Relaxed structures from a DFT study of the P vacancy at the In core of the perfect 60° dislocation in InP (F-43m)

They can include metastable forms and reference structures, such as a clean host or a free molecule. Learned potentials proposed many of the starting structures, and made any amorphous part.

The defect in the dipole's cell (In288P287, charge -2, net moment 1 μB), relaxed in r2SCAN:
575
Lattice="19.6787 -20.5315 -0.9592 23.5939 20.5315 0.4259 0 0 16.707" pbc="T T T"
P 23.94 -3.83 -0.075
In 19.053 -2.965 -0.072
In 26.356 -2.97 -0.08
P 16.71 -3.871 0.042
P 31.584 -3.544 0.027
P 21.715 -7.245 0.121
P 29.094 -7.174 0.11
In 24.122 -6.392 0.079
In 31.522 -6.184 0.147
P 21.522 -17.53 0.23
In 23.975 -16.656 0.215
P 24.141 -14.087 0.231
In 26.586 -13.25 0.227
P 26.646 -10.662 0.184
In 21.78 -9.807 0.203
In 29.081 -9.785 0.198
In 16.905 -6.41 0.213
P 11.413 -0.629 0.241
In 16.799 -16.678 0.292
In 19.347 -13.236 0.278
P 19.382 -10.677 0.271
In 34.236 -2.797 0.278
P 16.956 -14.119 0.361
In 14.62 -9.838 0.417
P 14.549 -7.307 0.421
In 12.055 -3.083 0.459
P 34.983 -0.316 0.528
P 12.241 -10.695 0.562
P 42.143 -0.455 0.596
In 37.485 0.422 0.633
In 9.822 -6.621 0.655
P 7.41 -7.346 0.781
P 9.797 -4.13 0.811
P 38.002 2.965 0.791
In 5.349 -2.941 0.945
In 35.851 7.32 0.929
In 33.459 4.057 0.984
P 33.443 6.571 1.036
In 1.313 0.469 1.121
In 31.023 10.664 1.124
P 6.029 -0.452 1.154
In 8.562 0.385 1.171
P 9.211 2.9 1.198
P 31.101 3.191 1.157
P 11.776 6.266 1.247
In 28.683 7.327 1.199
P 14.206 9.851 1.229
P 28.624 9.859 1.228
P 16.689 13.341 1.229
In 11.795 3.617 1.276
P 26.324 6.414 1.316
In 14.19 7.233 1.305
P 21.484 9.821 1.336
In 16.63 10.743 1.277
In 23.885 10.694 1.315
In 19.15 14.128 1.343
In 26.34 14.153 1.311
P 16.859 2.963 1.436
In 26.48 3.864 1.374
P 19.117 6.399 1.37
In 21.524 7.258 1.368
P 23.945 13.252 1.35
P 19.369 16.688 1.395
P 26.534 16.703 1.406
In 21.831 17.563 1.432
P 14.918 -0.549 1.469
P 24.127 2.962 1.47
In 19.269 3.833 1.465
In 17.261 0.411 1.623
P 22.195 -0.45 1.703
P 29.347 -0.415 1.711
In 24.578 0.427 1.677
P 20.284 -3.84 2.035
P 27.688 -3.794 2.041
In 22.668 -2.979 1.987
In 15.495 -3 2.111
In 30.142 -2.888 2.066
In 31.456 0.847 2.059
P 25.376 -7.236 2.179
In 20.488 -6.392 2.203
In 27.801 -6.368 2.184
In 20.353 -16.657 2.322
In 22.941 -13.229 2.32
P 22.993 -10.662 2.292
P 30.277 -10.714 2.301
In 25.415 -9.81 2.266
P 18.109 -7.269 2.3
P 32.726 -7.145 2.264
P 17.938 -17.561 2.373
P 20.526 -14.097 2.361
In 18.188 -9.818 2.363
In 35.197 -6.349 2.39
P 35.379 -3.772 2.401
In 15.803 -13.233 2.457
P 15.807 -10.691 2.49
In 13.355 -6.476 2.523
P 13.216 -3.954 2.527
In 37.898 -2.977 2.546
In 11.044 -9.909 2.668
P 11.01 -7.399 2.73
P 38.585 -0.48 2.719
In 41.023 0.439 2.691
In 34.104 0.689 2.742
In 6.285 -6.459 2.892
In 8.766 -3.18 2.929
In 36.958 3.918 2.895
P 6.367 -3.919 3.015
P 37.015 6.45 2.992
P 34.568 3.168 3.055
In 32.262 7.358 3.147
P 2.436 -0.425 3.211
In 4.904 0.461 3.239
P 32.218 9.875 3.206
P 9.512 -0.734 3.293
P 5.477 2.992 3.263
In 7.986 3.799 3.283
In 29.946 4.027 3.268
P 8.105 6.385 3.281
P 29.871 6.543 3.293
In 10.569 7.198 3.323
In 27.449 10.72 3.324
In 13.003 10.767 3.306
In 13.551 0.261 3.434
P 13.137 2.846 3.387
P 15.451 6.381 3.41
In 17.871 7.26 3.439
In 25.126 7.273 3.407
P 17.848 9.842 3.373
P 25.069 9.827 3.397
In 20.275 10.685 3.419
P 20.346 13.251 3.43
P 27.476 13.261 3.386
In 22.765 14.123 3.441
P 27.658 3.003 3.479
In 15.556 3.792 3.492
In 22.912 3.841 3.545
P 22.74 6.398 3.46
P 22.988 16.681 3.516
In 25.411 17.593 3.503
P 20.525 2.973 3.57
P 18.546 -0.452 3.749
P 25.773 -0.468 3.821
In 20.924 0.428 3.752
In 28.105 0.488 3.769
P 23.934 -3.842 4.099
In 19.047 -2.971 4.102
In 26.353 -2.987 4.097
P 16.706 -3.879 4.216
P 31.573 -3.568 4.229
P 21.709 -7.253 4.297
P 29.087 -7.186 4.293
In 24.116 -6.402 4.256
In 31.519 -6.215 4.336
P 21.509 -17.532 4.408
In 23.966 -16.66 4.393
P 24.135 -14.091 4.409
In 26.581 -13.256 4.405
P 19.376 -10.683 4.447
P 26.641 -10.669 4.362
In 21.775 -9.814 4.379
In 29.077 -9.796 4.378
In 16.901 -6.419 4.388
P 11.412 -0.628 4.421
In 16.805 -16.683 4.474
P 16.948 -14.125 4.536
In 19.34 -13.242 4.455
In 34.206 -2.894 4.507
In 14.615 -9.854 4.591
P 14.546 -7.321 4.595
In 12.054 -3.082 4.638
P 12.24 -10.726 4.734
In 9.82 -6.621 4.837
P 42.124 -0.457 4.789
P 35.044 -0.436 4.79
In 37.498 0.433 4.815
P 7.41 -7.354 4.965
P 9.797 -4.131 4.99
P 38.005 2.96 4.977
In 5.341 -2.94 5.119
In 35.852 7.283 5.099
In 33.438 4.024 5.179
P 33.44 6.539 5.218
P 6.017 -0.45 5.339
In 1.299 0.467 5.303
P 31.092 3.131 5.346
In 31.025 10.654 5.322
In 8.552 0.383 5.35
P 9.207 2.896 5.376
P 11.772 6.258 5.424
In 28.664 7.351 5.385
P 14.204 9.833 5.409
P 28.616 9.876 5.406
P 16.716 13.267 5.445
In 11.792 3.611 5.453
P 19.114 6.4 5.538
P 26.316 6.412 5.496
In 14.187 7.219 5.483
In 21.523 7.258 5.544
P 21.478 9.824 5.51
In 16.641 10.687 5.468
In 23.881 10.696 5.489
P 23.937 13.256 5.526
In 19.161 14.107 5.53
In 26.334 14.151 5.486
P 14.922 -0.553 5.645
P 16.861 2.96 5.612
In 19.271 3.832 5.639
In 26.471 3.862 5.569
P 19.388 16.668 5.598
P 26.526 16.703 5.583
In 21.844 17.555 5.619
P 24.115 2.962 5.65
In 17.267 0.407 5.799
P 22.149 -0.463 5.88
P 29.318 -0.429 5.898
In 24.515 0.424 5.865
P 20.272 -3.851 6.209
P 27.671 -3.808 6.221
In 22.655 -2.99 6.159
In 15.495 -3.005 6.287
In 30.121 -2.896 6.267
In 31.442 0.79 6.348
In 25.407 -9.82 6.444
P 25.365 -7.248 6.356
In 20.479 -6.402 6.379
In 27.79 -6.38 6.365
In 20.339 -16.664 6.504
P 20.516 -14.104 6.539
In 22.932 -13.236 6.498
P 22.984 -10.67 6.469
P 30.273 -10.726 6.48
In 18.179 -9.828 6.54
P 18.101 -7.279 6.476
P 32.721 -7.165 6.45
P 17.923 -17.569 6.56
In 15.793 -13.247 6.636
In 35.198 -6.398 6.582
P 35.393 -3.832 6.594
P 15.8 -10.705 6.666
In 13.354 -6.486 6.698
P 13.216 -3.962 6.702
In 37.896 -2.984 6.737
In 11.044 -9.927 6.84
P 11.01 -7.415 6.904
P 38.544 -0.479 6.929
In 40.987 0.432 6.887
In 34.122 0.624 6.953
In 6.279 -6.45 7.064
In 8.764 -3.177 7.105
In 36.942 3.893 7.091
P 6.364 -3.913 7.187
P 34.559 3.115 7.236
P 37.007 6.428 7.172
P 2.401 -0.42 7.407
In 4.88 0.458 7.423
P 5.466 2.987 7.441
In 29.947 4.05 7.429
In 32.278 7.302 7.352
P 32.227 9.831 7.391
P 9.516 -0.734 7.466
In 7.979 3.793 7.46
P 8.1 6.378 7.458
P 29.861 6.561 7.463
In 10.565 7.188 7.5
In 13 10.749 7.486
In 27.441 10.721 7.506
In 13.555 0.258 7.609
P 13.138 2.842 7.563
P 15.452 6.373 7.588
P 22.736 6.395 7.637
In 17.877 7.24 7.622
In 25.121 7.273 7.587
P 17.858 9.815 7.566
P 25.062 9.827 7.572
In 20.276 10.683 7.603
P 20.347 13.251 7.626
P 27.473 13.261 7.561
In 22.766 14.125 7.625
P 27.668 2.987 7.653
In 15.556 3.786 7.669
In 22.91 3.837 7.732
P 22.986 16.684 7.711
In 25.408 17.593 7.686
P 20.522 2.972 7.751
P 18.545 -0.454 7.934
In 20.923 0.426 7.946
In 28.041 0.45 7.941
P 25.71 -0.485 7.989
P 23.909 -3.856 8.271
In 19.047 -2.974 8.28
In 26.321 -2.998 8.268
In 24.103 -6.414 8.431
P 16.705 -3.883 8.393
P 31.566 -3.575 8.405
P 26.635 -10.676 8.539
P 21.697 -7.263 8.473
P 29.08 -7.197 8.469
In 31.508 -6.214 8.514
P 21.496 -17.54 8.588
In 23.956 -16.666 8.571
P 24.13 -14.097 8.585
In 26.576 -13.262 8.582
In 19.329 -13.249 8.634
P 19.367 -10.691 8.625
In 21.766 -9.823 8.556
In 29.072 -9.803 8.555
In 16.898 -6.423 8.565
P 11.415 -0.631 8.594
In 16.779 -16.693 8.664
P 16.938 -14.135 8.715
In 34.238 -2.929 8.689
In 14.611 -9.863 8.768
P 14.544 -7.329 8.772
In 12.055 -3.085 8.812
P 12.237 -10.739 8.91
In 9.82 -6.621 9.007
P 34.99 -0.473 9.035
P 42.042 -0.438 9.019
In 37.429 0.408 9.049
P 7.407 -7.344 9.132
P 9.797 -4.131 9.163
P 37.984 2.936 9.172
In 5.346 -2.941 9.296
In 35.843 7.268 9.281
In 33.498 3.893 9.437
P 33.461 6.442 9.417
P 6.026 -0.453 9.506
In 8.558 0.382 9.522
In 1.243 0.464 9.501
P 31.076 3.219 9.519
In 31.017 10.668 9.477
P 9.207 2.895 9.551
In 11.792 3.608 9.629
P 11.771 6.253 9.601
In 28.665 7.343 9.571
P 14.205 9.824 9.589
P 28.615 9.872 9.583
P 16.719 13.251 9.639
In 31.484 0.713 9.711
In 26.485 3.857 9.738
P 19.114 6.396 9.726
P 26.314 6.409 9.672
In 14.187 7.213 9.66
In 21.522 7.254 9.722
P 21.481 9.817 9.689
In 16.644 10.675 9.652
In 23.882 10.693 9.667
P 23.943 13.251 9.702
In 19.153 14.125 9.721
In 26.338 14.149 9.663
P 14.921 -0.552 9.823
P 16.859 2.96 9.791
P 24.126 2.959 9.832
In 19.27 3.83 9.822
P 19.367 16.692 9.809
P 26.533 16.699 9.758
In 21.824 17.565 9.808
P 29.268 -0.439 10.044
In 17.265 0.408 9.98
P 22.172 -0.456 10.074
In 24.549 0.422 10.078
In 22.657 -2.987 10.34
P 20.274 -3.85 10.388
P 27.632 -3.824 10.382
In 30.063 -2.896 10.411
P 25.353 -7.256 10.53
In 27.775 -6.389 10.536
In 15.497 -3.003 10.464
P 22.98 -10.675 10.645
In 25.401 -9.826 10.62
P 32.716 -7.17 10.622
In 20.478 -6.402 10.557
P 17.909 -17.577 10.744
In 20.327 -16.671 10.681
P 20.513 -14.108 10.715
In 22.928 -13.241 10.674
P 30.27 -10.728 10.657
In 18.171 -9.835 10.717
P 18.099 -7.283 10.653
In 15.768 -13.272 10.814
P 15.791 -10.721 10.843
In 35.19 -6.389 10.764
P 35.365 -3.842 10.808
In 13.356 -6.481 10.873
P 13.217 -3.959 10.878
In 37.837 -2.94 10.938
In 11.046 -9.916 11.009
P 11.011 -7.406 11.077
In 40.844 0.437 11.124
In 6.282 -6.452 11.24
In 8.768 -3.178 11.28
P 38.341 -0.405 11.265
In 33.76 0.151 11.293
In 36.869 3.816 11.295
P 36.982 6.374 11.344
P 6.368 -3.915 11.365
P 34.546 2.784 11.47
In 32.264 7.346 11.476
P 32.221 9.866 11.545
P 9.517 -0.734 11.642
P 2.428 -0.43 11.558
In 4.897 0.458 11.588
P 5.47 2.987 11.614
In 7.981 3.793 11.634
In 29.96 4.028 11.633
P 8.099 6.378 11.635
P 29.868 6.55 11.644
P 13.137 2.844 11.741
In 10.565 7.188 11.676
P 25.066 9.827 11.749
In 27.446 10.721 11.683
In 12.997 10.752 11.658
P 27.476 13.261 11.74
In 13.555 0.26 11.788
P 27.675 2.997 11.836
In 15.555 3.789 11.848
P 15.451 6.376 11.768
P 22.738 6.397 11.815
In 17.874 7.247 11.806
In 25.123 7.274 11.762
P 17.855 9.823 11.758
In 20.277 10.677 11.778
P 20.356 13.242 11.795
In 22.773 14.119 11.798
P 20.525 2.973 11.93
In 22.913 3.84 11.905
P 22.996 16.675 11.876
In 25.416 17.586 11.859
P 18.547 -0.45 12.113
In 20.925 0.429 12.126
In 28.179 0.484 12.143
P 25.815 -0.447 12.195
In 26.343 -2.974 12.447
P 23.929 -3.837 12.453
P 31.481 -3.607 12.525
In 19.051 -2.969 12.458
P 29.062 -7.207 12.64
In 24.115 -6.397 12.609
P 16.709 -3.875 12.571
In 34.017 -2.524 12.616
In 23.964 -16.664 12.745
P 26.631 -10.678 12.716
In 21.777 -9.807 12.732
In 29.065 -9.806 12.731
P 21.709 -7.248 12.651
In 16.904 -6.414 12.741
In 31.479 -6.215 12.671
P 21.508 -17.535 12.758
In 16.814 -16.64 12.84
P 24.132 -14.096 12.761
In 26.576 -13.262 12.759
In 19.347 -13.225 12.808
P 19.379 -10.67 12.801
P 11.415 -0.63 12.771
P 16.957 -14.092 12.896
In 14.621 -9.847 12.941
P 14.549 -7.315 12.948
In 12.056 -3.084 12.989
P 12.245 -10.71 13.08
P 42.117 -0.461 13.125
In 9.822 -6.62 13.184
P 7.41 -7.344 13.31
P 9.799 -4.13 13.34
In 37.125 0.592 13.397
P 38.037 3.022 13.375
In 35.864 7.301 13.436
In 5.348 -2.94 13.473
In 33.502 4.035 13.46
P 33.46 6.55 13.539
In 1.29 0.466 13.644
P 6.029 -0.451 13.681
In 8.561 0.384 13.699
P 9.21 2.898 13.727
P 31.147 3.167 13.675
In 28.674 7.346 13.742
In 31.022 10.666 13.653
In 11.793 3.614 13.806
P 11.773 6.26 13.779
P 26.319 6.419 13.848
In 14.187 7.225 13.839
P 14.205 9.839 13.767
P 28.619 9.874 13.762
In 16.638 10.702 13.841
In 23.885 10.693 13.844
P 16.717 13.284 13.825
In 26.34 14.149 13.842
In 31.888 0.722 13.926
In 26.476 3.87 13.902
P 19.116 6.398 13.905
In 21.524 7.256 13.9
P 21.484 9.819 13.867
P 23.945 13.251 13.88
In 19.164 14.118 13.882
P 19.387 16.674 13.948
P 26.535 16.699 13.936
P 14.921 -0.55 14.001
P 16.86 2.962 13.968
P 24.124 2.963 14.007
In 19.271 3.832 13.998
In 21.839 17.551 13.973
P 22.182 -0.45 14.247
P 29.575 -0.345 14.217
In 17.265 0.41 14.157
In 24.56 0.427 14.239
In 22.668 -2.978 14.518
P 20.284 -3.837 14.567
P 27.674 -3.782 14.57
In 15.497 -3.001 14.641
In 30.119 -2.867 14.575
P 25.373 -7.233 14.709
In 20.49 -6.388 14.735
In 27.798 -6.359 14.712
P 22.991 -10.66 14.822
P 30.283 -10.708 14.831
In 25.412 -9.807 14.797
P 18.111 -7.26 14.832
P 32.729 -7.116 14.783
P 35.312 -3.579 14.79
P 17.947 -17.558 14.908
In 20.356 -16.656 14.856
P 20.526 -14.095 14.89
In 22.94 -13.228 14.851
In 18.194 -9.807 14.896
In 35.173 -6.202 14.872
In 34.604 0.719 14.883
In 15.815 -13.207 14.997
P 15.813 -10.67 15.023
In 13.357 -6.479 15.05
P 13.218 -3.957 15.056
In 37.869 -2.926 15.053
In 11.047 -9.917 15.187
P 38.586 -0.449 15.235
In 41.008 0.445 15.221
P 11.012 -7.405 15.255
In 6.284 -6.452 15.418
In 36.943 3.993 15.444
P 6.368 -3.914 15.543
In 8.767 -3.178 15.458
P 37.022 6.511 15.533
P 34.571 3.205 15.58
P 2.433 -0.424 15.729
In 32.27 7.339 15.651
P 32.223 9.861 15.723
P 9.515 -0.733 15.82
In 4.904 0.459 15.765
P 5.477 2.99 15.79
In 7.987 3.799 15.812
In 29.971 3.996 15.754
P 8.107 6.386 15.811
P 29.881 6.522 15.807
In 13.009 10.791 15.833
P 13.137 2.847 15.917
P 15.452 6.38 15.943
In 10.572 7.203 15.853
In 25.125 7.275 15.939
P 17.859 9.828 15.93
P 25.069 9.829 15.928
In 27.449 10.72 15.862
P 27.478 13.261 15.919
In 13.552 0.262 15.964
P 27.673 3.007 15.995
In 15.555 3.792 16.023
P 22.74 6.4 15.992
In 17.874 7.251 15.981
In 20.281 10.682 15.954
P 20.355 13.246 15.971
In 22.772 14.119 15.976
In 25.418 17.592 16.035
P 20.525 2.975 16.106
In 22.912 3.843 16.078
P 22.998 16.676 16.053
In 28.22 0.507 16.232
P 18.549 -0.447 16.288
P 25.857 -0.441 16.335
In 20.928 0.431 16.297
